First-principles data

crystal	space group	system	method	remark	result
NaGa5S9	P1, No. 1	close dopant pair	PET-MAD-S 1.6 (machine-learned potential)	-	pair association energy (negative favors association) 0.639 eV
Al5As3Sb2 (010) surface	Imm2, No. 44	10.4 Å thin film	DFT-HSE06	-	electron affinity χ 4.38 eV
Ni3Si	Pm-3m, No. 221	-	PBEsol+DMFT	-	max. long-lived d moment (PM state) 0.079 μ_B; largest instantaneous d-shell magnetic moment 1.002 μ_B; quasiparticle mass enhancement 1.492
TiHf2NbO8	P1, No. 1	neutral Hf_i, 36-atom simulation cell	DFT (LDA)	-	DOS within ~0.4 eV of EF 0.362 states/eV per atom; cell spin magnetic moment 0.042 μ_B; max. atomic spin moment ms 0.019 μ_B
ZrTaTiWC4	Cm, No. 8	-	DFT-HSE06	-	ΔHf -0.68 eV atom⁻¹
LiCd2GaS4	I-42m	neutral Li vacancy, 32-atom cell	DFT-r2SCAN	-	cell spin magnetic moment 0.999 μ_B; max. atomic spin moment ms 0.128 μ_B
Mg3IrZn8	Cm, No. 8	-	DFT-r2SCAN	-	a 8.696 angstrom; b 5.020 angstrom; lattice parameter c 8.709 angstrom
Sn2Ge5Si5	P-4m2, No. 115	neutral Cu_i, 48-atom supercell, referenced to the pure elements	AM05	doubtful: it includes the strain energy of another functional's geometry	E_form 1.21 eV
SrLaAuSTe2	Cmcm	neutral S vacancy, 36-atom cell	DFT-r2SCAN	-	mean radial shift ⟨Δr⟩ of the defect's first neighbours (negative if inward) -0.147 angstrom; displacement d_max of the most displaced host atom 0.875 angstrom
LiNbFeSn (110) surface	F-43m, No. 216	6.5 Å thin film	DFT-PBEsol	-	max. atomic spin moment ms 1.761 μ_B
In4NP3 (11-20) surface	P3m1, No. 156	4.0 Å thin film	DFT-HSE06	-	theoretical energy gap 2.65 eV
V2WMo2 (0001) surface	R-3m, No. 166	17.7 Å thin film	DFT-PBEsol	-	surface energy σ 3.42 J/m2